First-principles data

Formula & Space group & Theory & Remark & Result \\
\hline
B$_2$O$_3$ & C2/c & an optimally tuned hybrid (PBE-based) & - & calculated lowest direct band gap minus fundamental band gap from the optimally tuned hybrid 0.26 eV; optimally tuned α$_{SR}$ 38.6 %; spread of the Wannier function used for tuning 0.70 Å² \\
ferroelectric LiTaO$_3$ & - & an optimally tuned hybrid (PBE-based, with a spin-orbit correction) & - & calculated lowest direct band gap minus fundamental band gap from the optimally tuned hybrid 0.02 eV \\
GaGeH$_3$CO$_3$ & R$\bar{3}$ & an optimally tuned hybrid (PBE-based, with a spin-orbit correction) & - & calculated lowest direct band gap minus fundamental band gap from the optimally tuned hybrid 0.10 eV \\
K6Si2H5S4F & P21 & an optimally tuned hybrid (PBE-based) & - & calculated lowest direct band gap minus fundamental band gap from the optimally tuned hybrid 0.00 eV; optimally tuned α$_{SR}$ 45.5 %; spread of the Wannier function used for tuning 3.05 Å² \\
spinel Y2CdS4 & Fd-3m & an optimally tuned hybrid (PBE-based, with a spin-orbit correction) & - & calculated lowest direct band gap minus fundamental band gap from the optimally tuned hybrid 0.00 eV \\
ErWO4Cl & C2/m & an optimally tuned hybrid (PBE-based) & 4f levels left out & calculated lowest direct band gap minus fundamental band gap from the optimally tuned hybrid 0.40 eV; optimally tuned α$_{SR}$ 46.5 %; spread of the Wannier function used for tuning 1.38 Å² \\
Al2Si2O7 & C2/c & an optimally tuned hybrid (PBE-based) & - & calculated lowest direct band gap minus fundamental band gap from the optimally tuned hybrid 0.00 eV; optimally tuned α$_{SR}$ 38.2 %; spread of the Wannier function used for tuning 0.81 Å² \\
Li$_3$In$_3$SiTe$_4$Se$_4$ & P2 & an optimally tuned hybrid (PBE-based, with a spin-orbit correction) & - & calculated lowest direct band gap minus fundamental band gap from the optimally tuned hybrid 0.00 eV \\
NaCl-type SrO & - & an optimally tuned hybrid (PBE-based, with a spin-orbit correction) & - & calculated lowest direct band gap minus fundamental band gap from the optimally tuned hybrid 0.05 eV \\
SeO$_2$ & Pmc2$_1$ & an optimally tuned hybrid (PBE-based, with a spin-orbit correction) & - & calculated lowest direct band gap minus fundamental band gap from the optimally tuned hybrid 0.31 eV \\
KLiAgSbS$_4$ & I$\bar{4}$ & an optimally tuned hybrid (PBE-based, with a spin-orbit correction) & - & calculated lowest direct band gap minus fundamental band gap from the optimally tuned hybrid 0.11 eV \\
BaBe$_2$O$_3$ & Cmcm & an optimally tuned hybrid (PBE-based, with a spin-orbit correction) & - & calculated lowest direct band gap minus fundamental band gap from the optimally tuned hybrid 0.00 eV \\
La3SbTe3 & P213 & an optimally tuned hybrid (PBE-based, with a spin-orbit correction) & - & calculated lowest direct band gap minus fundamental band gap from the optimally tuned hybrid 0.09 eV \\
W$_2$Si$_2$SeS$_7$ & Pc & an optimally tuned hybrid (PBE-based, with a spin-orbit correction) & - & calculated lowest direct band gap minus fundamental band gap from the optimally tuned hybrid 0.00 eV \\
Zn$_2$SeS & P$\bar{4}$m2 & an optimally tuned hybrid (PBE-based, with a spin-orbit correction) & - & calculated lowest direct band gap minus fundamental band gap from the optimally tuned hybrid 0.00 eV \\
Ge$_2$SeS$_3$ & P4$_2$/nmc & an optimally tuned hybrid (PBE-based, with a spin-orbit correction) & - & calculated lowest direct band gap minus fundamental band gap from the optimally tuned hybrid 0.00 eV \\
scheelite ZrGeO$_4$ & - & an optimally tuned hybrid (PBE-based, with a spin-orbit correction) & - & calculated lowest direct band gap minus fundamental band gap from the optimally tuned hybrid 0.16 eV \\
ZnInAsTe & Pmn2$_1$ & an optimally tuned hybrid (PBE-based, with a spin-orbit correction) & - & calculated lowest direct band gap minus fundamental band gap from the optimally tuned hybrid 0.00 eV \\
CaMgS$_2$ & Pmma & an optimally tuned hybrid (PBE-based) & - & calculated lowest direct band gap minus fundamental band gap from the optimally tuned hybrid 0.05 eV; optimally tuned α$_{SR}$ 36.1 %; spread of the Wannier function used for tuning 2.05 Å² \\
Bi$_2$Pt$_2$O$_7$ & Fd$\bar{3}$m & an optimally tuned hybrid (PBE-based, with a spin-orbit correction) & - & calculated lowest direct band gap minus fundamental band gap from the optimally tuned hybrid 0.10 eV \\
Li5TaO5 & C2/m & an optimally tuned hybrid (PBE-based, with a spin-orbit correction) & - & calculated lowest direct band gap minus fundamental band gap from the optimally tuned hybrid 0.06 eV \\
AgInGe$_2$O$_6$ & C2/c & an optimally tuned hybrid (PBE-based, with a spin-orbit correction) & - & calculated lowest direct band gap minus fundamental band gap from the optimally tuned hybrid 0.03 eV \\
K2HfO3 & P63/mcm & an optimally tuned hybrid (PBE-based, with a spin-orbit correction) & - & calculated lowest direct band gap minus fundamental band gap from the optimally tuned hybrid 0.00 eV \\
CuPN2 & I-42d & an optimally tuned hybrid (PBE-based, with a spin-orbit correction) & - & calculated lowest direct band gap minus fundamental band gap from the optimally tuned hybrid 0.32 eV \\